Computed values

At the r²SCAN+rVV10//rev-vdW-DF2 level, the surface reaction Ir(CH2CHCH2)3(ads) + O(ads) → Ir(CH2CHCH2)2(ads) + CH2CH(CH2)O(ads) on Ir(100) (remark: the same calculation in rev-vdW-DF2 missed its lab check; only an estimate, as no saddle converged) shows an activation barrier from the separately adsorbed reactants of 0.38 eV.